Computed values

Calculations on [Fe(C2H5O7P2)(H2O)4]⁻(aq) (octahedral, quintet, ligand bound by 2 phosphoryl O, protonated at alcohol O and phosphoryl O; ligand, in any protonation state: 1-hydroxyethane-1,1-diphosphonate) with B3LYP-D4/C-PCM with no outer waters yield a highest harmonic vibrational frequency of 3832 cm-1.
Calculations on [Bi(C10H12N2O8)(H2O)2]⁻(aq) (dodecahedral, singlet, ligand bound by 2 amine N and 4 carboxyl O; ligand, in any protonation state: ethylenediaminetetraacetate) with B3LYP-D4/C-PCM with no outer waters yield a highest harmonic vibrational frequency of 3835 cm-1.
Calculations on [Ru(NH3)2(H2O)4]⁴⁺ in aqueous solution (octahedral, S = 1) with B3LYP-D4/C-PCM with no outer waters yield a highest harmonic vibrational frequency of 3739 cm-1.
With B3LYP-D4/C-PCM with no outer waters, we obtain for [Pd(C3H4N2)2(H2O)2]²⁺(aq) (square planar, singlet, ligand bound by 2 ring N, protonated at ring N ×2; ligand, in any protonation state: imidazole) a highest harmonic vibrational frequency of 3787 cm-1.
With B3LYP-D4/C-PCM with no outer waters, we obtain for aqueous [Ge(C6H5O)(OH)5]²⁻ (octahedral, singlet, ligand bound by 1 phenolic O; ligand, in any protonation state: phenolate) a highest harmonic vibrational frequency of 3822 cm-1.
Calculations on aqueous [MoO(C6H4O2)(C6H5O2)2] (distorted octahedral, singlet, ligand bound by 4 phenolic O and 1 phenolic OH, protonated at coordinated phenolic O and phenolic O; ligand, in any protonation state: catecholate) with B3LYP-D4/C-PCM with no outer waters yield a highest harmonic vibrational frequency of 3756 cm-1.
With B3LYP-D4/C-PCM with no outer waters, we obtain for [Pb(C2H4NO2)2] in water (distorted seesaw, singlet, ligand bound by 2 amine N and 2 carboxyl O; ligand, in any protonation state: glycinate) a highest harmonic vibrational frequency of 3557 cm-1.
With B3LYP-D4/C-PCM with no outer waters, we obtain for [Sc(C3H3O4)(H2O)5]²⁺(aq) (pentagonal bipyramidal, singlet, ligand bound by 2 carboxyl O, protonated at carboxyl O; ligand, in any protonation state: malonate) a highest harmonic vibrational frequency of 3820 cm-1.